{"formula": "oxygen interstitial (O_i) in amorphous InGaZnO4", "case": "at a site where it rests at charge 0 as a peroxide ion, with O bonded to Ga at 1.96 Å, Zn at 2.07 Å, In at 2.38 Å, and O bonded to Ga at 2.05 Å, Ga at 2.12 Å, In at 2.38 Å", "xc": "DD-PBE0", "remark": "a learned potential made the glass; not checked against measurements, and a related check on crystals missed; a single hole may be bound too weakly; one site in one model; includes a lasting rearrangement of the glass", "transition level below conduction band (0/-1) [eV]": 1.05, "transition level below conduction band (-1/-2) [eV]": 1.97, "transition level above valence band (0/-1) [eV]": 2.55, "transition level above valence band (-1/-2) [eV]": 1.63}